{"formula": "CdPb2STe2", "sg": "P-3m1", "case": "(11-20) face, d_slab = 8.7 Å", "xc": "HSEsol", "ionization potential [eV]": 5.2}
{"formula": "Au2CaGa2La", "sg": "C2/m", "xc": "SOGGA", "average DOS within approximately ±0.4 eV of the Fermi level [states/eV per atom]": 0.638}